Computed values

| formula | space group | case | method | atomic volume [A^3/atom] |
|---|---|---|---|---|
| TiSiC2 | P3m1 | -1.6% uniaxial strain along [1-100] | MACE-MPA-0 (machine-learned potential) | 11.8 |